Simulation summary

an isolated pair of neutral Te and Bi atoms, lowest electronic state found, classical scattering by the repulsive part of the potential, by centre-of-mass energy
functional: scalar-relativistic r²SCAN
remark: not checked against measurements
cross section for momentum transfer at an energy of 100 eV: 6.25 Å²
cross section for momentum transfer at an energy of 300 eV: 4.08 Å²
cross section for momentum transfer at an energy of 1000 eV: 2.38 Å²
cross section for momentum transfer at an energy of 3000 eV: 1.32 Å²

He + Cd system (two neutral atoms in free space), classical trajectories on the repulsive branch of the lowest potential curve found, at the stated c.m. energy
functional: scalar-relativistic CCSD(T)
remark: not checked against measurements
cross section for momentum transfer at an energy of 100 eV: 1.68 Å²
cross section for momentum transfer at an energy of 300 eV: 0.830 Å²
cross section for momentum transfer at an energy of 1000 eV: 0.347 Å²
cross section for momentum transfer at an energy of 3000 eV: 0.127 Å²

C + Os system (two neutral atoms in free space), classical trajectories on the repulsive branch of the lowest potential curve found, at the stated c.m. energy
functional: scalar-relativistic Hartree-Fock
remark: not checked against measurements
cross section for momentum transfer at an energy of 100 eV: 2.59 Å²
cross section for momentum transfer at an energy of 300 eV: 1.60 Å²
cross section for momentum transfer at an energy of 1000 eV: 0.803 Å²
cross section for momentum transfer at an energy of 3000 eV: 0.377 Å²

Be + Os system (two neutral atoms in free space), classical trajectories on the repulsive branch of the lowest potential curve found, at the stated c.m. energy
functional: scalar-relativistic r²SCAN
remark: not checked against measurements
cross section for momentum transfer at an energy of 100 eV: 2.34 Å²
cross section for momentum transfer at an energy of 300 eV: 1.33 Å²
cross section for momentum transfer at an energy of 1000 eV: 0.629 Å²
cross section for momentum transfer at an energy of 3000 eV: 0.279 Å²

Fe + Zr system (two neutral atoms in free space), classical trajectories on the repulsive branch of the lowest potential curve found, at the stated c.m. energy
functional: scalar-relativistic r²SCAN
remark: not checked against measurements
cross section for momentum transfer at an energy of 100 eV: 3.50 Å²
cross section for momentum transfer at an energy of 300 eV: 2.31 Å²
cross section for momentum transfer at an energy of 1000 eV: 1.34 Å²
cross section for momentum transfer at an energy of 3000 eV: 0.698 Å²

He + Zr system (two neutral atoms in free space), classical trajectories on the repulsive branch of the lowest potential curve found, at the stated c.m. energy
functional: scalar-relativistic CCSD(T)
remark: not checked against measurements
cross section for momentum transfer at an energy of 100 eV: 1.64 Å²
cross section for momentum transfer at an energy of 300 eV: 0.814 Å²
cross section for momentum transfer at an energy of 1000 eV: 0.314 Å²
cross section for momentum transfer at an energy of 3000 eV: 0.108 Å²

an isolated pair of neutral Mn and Sb atoms, lowest electronic state found, classical scattering by the repulsive part of the potential, by centre-of-mass energy
functional: scalar-relativistic LDA
remark: not checked against measurements
cross section for momentum transfer at an energy of 100 eV: 4.46 Å²
cross section for momentum transfer at an energy of 300 eV: 2.78 Å²
cross section for momentum transfer at an energy of 1000 eV: 1.46 Å²
cross section for momentum transfer at an energy of 3000 eV: 0.774 Å²

an isolated pair of neutral Li and Mn atoms, lowest electronic state found, classical scattering by the repulsive part of the potential, by centre-of-mass energy
functional: scalar-relativistic ωB97M-V
remark: not checked against measurements
cross section for momentum transfer at an energy of 100 eV: 1.49 Å²
cross section for momentum transfer at an energy of 300 eV: 0.735 Å²
cross section for momentum transfer at an energy of 1000 eV: 0.298 Å²
cross section for momentum transfer at an energy of 3000 eV: 0.111 Å²

C + Pd system (two neutral atoms in free space), classical trajectories on the repulsive branch of the lowest potential curve found, at the stated c.m. energy
functional: scalar-relativistic r²SCAN
remark: not checked against measurements
cross section for momentum transfer at an energy of 100 eV: 2.33 Å²
cross section for momentum transfer at an energy of 300 eV: 1.44 Å²
cross section for momentum transfer at an energy of 1000 eV: 0.707 Å²
cross section for momentum transfer at an energy of 3000 eV: 0.310 Å²

Mn + Ni system (two neutral atoms in free space), classical trajectories on the repulsive branch of the lowest potential curve found, at the stated c.m. energy
functional: scalar-relativistic ωB97M-V
remark: not checked against measurements
cross section for momentum transfer at an energy of 100 eV: 3.08 Å²
cross section for momentum transfer at an energy of 300 eV: 1.91 Å²
cross section for momentum transfer at an energy of 1000 eV: 1.04 Å²
cross section for momentum transfer at an energy of 3000 eV: 0.551 Å²

an isolated pair of neutral V and Re atoms, lowest electronic state found, classical scattering by the repulsive part of the potential, by centre-of-mass energy
functional: scalar-relativistic ωB97M-V
remark: not checked against measurements
cross section for momentum transfer at an energy of 100 eV: 3.83 Å²
cross section for momentum transfer at an energy of 300 eV: 2.57 Å²
cross section for momentum transfer at an energy of 1000 eV: 1.51 Å²
cross section for momentum transfer at an energy of 3000 eV: 0.821 Å²

Ru + Au system (two neutral atoms in free space), classical trajectories on the repulsive branch of the lowest potential curve found, at the stated c.m. energy
functional: scalar-relativistic MP2
remark: not checked against measurements
cross section for momentum transfer at an energy of 100 eV: 5.20 Å²

an isolated pair of neutral S and Sr atoms, lowest electronic state found, classical scattering by the repulsive part of the potential, by centre-of-mass energy
functional: scalar-relativistic MP2
remark: not checked against measurements
cross section for momentum transfer at an energy of 100 eV: 4.11 Å²
cross section for momentum transfer at an energy of 300 eV: 2.41 Å²
cross section for momentum transfer at an energy of 1000 eV: 1.14 Å²
cross section for momentum transfer at an energy of 3000 eV: 0.543 Å²

an isolated pair of neutral Cr and Ir atoms, lowest electronic state found, classical scattering by the repulsive part of the potential, by centre-of-mass energy
functional: scalar-relativistic LDA
remark: not checked against measurements
cross section for momentum transfer at an energy of 100 eV: 3.93 Å²
cross section for momentum transfer at an energy of 300 eV: 2.64 Å²
cross section for momentum transfer at an energy of 1000 eV: 1.54 Å²
cross section for momentum transfer at an energy of 3000 eV: 0.850 Å²

As + Pd system (two neutral atoms in free space), classical trajectories on the repulsive branch of the lowest potential curve found, at the stated c.m. energy
functional: scalar-relativistic ωB97M-V
remark: not checked against measurements
cross section for momentum transfer at an energy of 100 eV: 4.40 Å²
cross section for momentum transfer at an energy of 300 eV: 2.88 Å²
cross section for momentum transfer at an energy of 1000 eV: 1.57 Å²
cross section for momentum transfer at an energy of 3000 eV: 0.832 Å²

Rb + Pb system (two neutral atoms in free space), classical trajectories on the repulsive branch of the lowest potential curve found, at the stated c.m. energy
functional: scalar-relativistic PBE0
remark: not checked against measurements
cross section for momentum transfer at an energy of 100 eV: 5.74 Å²
cross section for momentum transfer at an energy of 300 eV: 3.58 Å²
cross section for momentum transfer at an energy of 1000 eV: 2.02 Å²
cross section for momentum transfer at an energy of 3000 eV: 1.10 Å²

Cl + Mn system (two neutral atoms in free space), classical trajectories on the repulsive branch of the lowest potential curve found, at the stated c.m. energy
functional: scalar-relativistic CCSD(T)
remark: not checked against measurements; less sure, as one determinant describes the pair poorly
cross section for momentum transfer at an energy of 100 eV: 3.10 Å²
cross section for momentum transfer at an energy of 300 eV: 1.83 Å²
cross section for momentum transfer at an energy of 1000 eV: 0.924 Å²
cross section for momentum transfer at an energy of 3000 eV: 0.428 Å²

K + Au system (two neutral atoms in free space), classical trajectories on the repulsive branch of the lowest potential curve found, at the stated c.m. energy
functional: scalar-relativistic MP2
remark: not checked against measurements
cross section for momentum transfer at an energy of 100 eV: 4.40 Å²
cross section for momentum transfer at an energy of 300 eV: 2.75 Å²
cross section for momentum transfer at an energy of 1000 eV: 1.52 Å²

an isolated pair of neutral Ni and Sn atoms, lowest electronic state found, classical scattering by the repulsive part of the potential, by centre-of-mass energy
functional: scalar-relativistic MP2
remark: not checked against measurements; far from CCSD(T), as second order isn't enough
cross section for momentum transfer at an energy of 100 eV: 4.32 Å²
cross section for momentum transfer at an energy of 300 eV: 2.78 Å²

Ga + Y system (two neutral atoms in free space), classical trajectories on the repulsive branch of the lowest potential curve found, at the stated c.m. energy
functional: scalar-relativistic CCSD(T)
remark: not checked against measurements
cross section for momentum transfer at an energy of 100 eV: 4.29 Å²
cross section for momentum transfer at an energy of 300 eV: 2.60 Å²
cross section for momentum transfer at an energy of 1000 eV: 1.42 Å²
cross section for momentum transfer at an energy of 3000 eV: 0.753 Å²

Fe + Ni system (two neutral atoms in free space), classical trajectories on the repulsive branch of the lowest potential curve found, at the stated c.m. energy
functional: scalar-relativistic PBE0
remark: not checked against measurements
cross section for momentum transfer at an energy of 100 eV: 3.09 Å²
cross section for momentum transfer at an energy of 300 eV: 1.92 Å²
cross section for momentum transfer at an energy of 1000 eV: 1.04 Å²
cross section for momentum transfer at an energy of 3000 eV: 0.558 Å²

an isolated pair of neutral Hf and Au atoms, lowest electronic state found, classical scattering by the repulsive part of the potential, by centre-of-mass energy
functional: scalar-relativistic r²SCAN
remark: not checked against measurements
cross section for momentum transfer at an energy of 100 eV: 5.38 Å²
cross section for momentum transfer at an energy of 300 eV: 3.61 Å²
cross section for momentum transfer at an energy of 1000 eV: 2.18 Å²
cross section for momentum transfer at an energy of 3000 eV: 1.29 Å²

Ir + Bi system (two neutral atoms in free space), classical trajectories on the repulsive branch of the lowest potential curve found, at the stated c.m. energy
functional: scalar-relativistic PBE0
remark: not checked against measurements
cross section for momentum transfer at an energy of 100 eV: 6.10 Å²
cross section for momentum transfer at an energy of 300 eV: 4.09 Å²
cross section for momentum transfer at an energy of 1000 eV: 2.41 Å²
cross section for momentum transfer at an energy of 3000 eV: 1.39 Å²

Rb + In system (two neutral atoms in free space), classical trajectories on the repulsive branch of the lowest potential curve found, at the stated c.m. energy
functional: scalar-relativistic Hartree-Fock
remark: not checked against measurements
cross section for momentum transfer at an energy of 100 eV: 5.28 Å²
cross section for momentum transfer at an energy of 300 eV: 3.22 Å²
cross section for momentum transfer at an energy of 1000 eV: 1.80 Å²
cross section for momentum transfer at an energy of 3000 eV: 0.939 Å²

Ca + Ga system (two neutral atoms in free space), classical trajectories on the repulsive branch of the lowest potential curve found, at the stated c.m. energy
functional: scalar-relativistic ωB97M-V
remark: not checked against measurements
cross section for momentum transfer at an energy of 100 eV: 3.71 Å²
cross section for momentum transfer at an energy of 300 eV: 2.12 Å²
cross section for momentum transfer at an energy of 1000 eV: 1.06 Å²
cross section for momentum transfer at an energy of 3000 eV: 0.532 Å²

Li + K system (two neutral atoms in free space), classical trajectories on the repulsive branch of the lowest potential curve found, at the stated c.m. energy
functional: scalar-relativistic Hartree-Fock
remark: not checked against measurements
cross section for momentum transfer at an energy of 100 eV: 1.78 Å²
cross section for momentum transfer at an energy of 300 eV: 0.768 Å²
cross section for momentum transfer at an energy of 1000 eV: 0.285 Å²
cross section for momentum transfer at an energy of 3000 eV: 0.0922 Å²

Mn + Rb system (two neutral atoms in free space), classical trajectories on the repulsive branch of the lowest potential curve found, at the stated c.m. energy
functional: scalar-relativistic MP2
remark: not checked against measurements; less sure, as one determinant describes the pair poorly
cross section for momentum transfer at an energy of 100 eV: 3.86 Å²
cross section for momentum transfer at an energy of 300 eV: 2.40 Å²
cross section for momentum transfer at an energy of 1000 eV: 1.30 Å²
cross section for momentum transfer at an energy of 3000 eV: 0.651 Å²

an isolated pair of neutral Cu and Ge atoms, lowest electronic state found, classical scattering by the repulsive part of the potential, by centre-of-mass energy
functional: scalar-relativistic Hartree-Fock
remark: not checked against measurements
cross section for momentum transfer at an energy of 100 eV: 3.57 Å²
cross section for momentum transfer at an energy of 300 eV: 2.30 Å²
cross section for momentum transfer at an energy of 1000 eV: 1.25 Å²
cross section for momentum transfer at an energy of 3000 eV: 0.630 Å²

an isolated pair of neutral Zr and Xe atoms, lowest electronic state found, classical scattering by the repulsive part of the potential, by centre-of-mass energy
functional: scalar-relativistic CCSD(T)
remark: not checked against measurements
cross section for momentum transfer at an energy of 100 eV: 6.01 Å²
cross section for momentum transfer at an energy of 300 eV: 3.65 Å²
cross section for momentum transfer at an energy of 1000 eV: 1.93 Å²
cross section for momentum transfer at an energy of 3000 eV: 1.03 Å²

an isolated pair of neutral Ca and Pd atoms, lowest electronic state found, classical scattering by the repulsive part of the potential, by centre-of-mass energy
functional: scalar-relativistic PBE0
remark: not checked against measurements
cross section for momentum transfer at an energy of 100 eV: 3.85 Å²
cross section for momentum transfer at an energy of 300 eV: 2.42 Å²
cross section for momentum transfer at an energy of 1000 eV: 1.34 Å²
cross section for momentum transfer at an energy of 3000 eV: 0.673 Å²

C + Ne system (two neutral atoms in free space), classical trajectories on the repulsive branch of the lowest potential curve found, at the stated c.m. energy
functional: scalar-relativistic PBE0
remark: not checked against measurements
cross section for momentum transfer at an energy of 100 eV: 1.34 Å²
cross section for momentum transfer at an energy of 300 eV: 0.718 Å²
cross section for momentum transfer at an energy of 1000 eV: 0.288 Å²
cross section for momentum transfer at an energy of 3000 eV: 0.0954 Å²

Xe + Pt system (two neutral atoms in free space), classical trajectories on the repulsive branch of the lowest potential curve found, at the stated c.m. energy
functional: scalar-relativistic PBE0
remark: not checked against measurements
cross section for momentum transfer at an energy of 100 eV: 5.76 Å²
cross section for momentum transfer at an energy of 300 eV: 3.86 Å²
cross section for momentum transfer at an energy of 1000 eV: 2.26 Å²
cross section for momentum transfer at an energy of 3000 eV: 1.27 Å²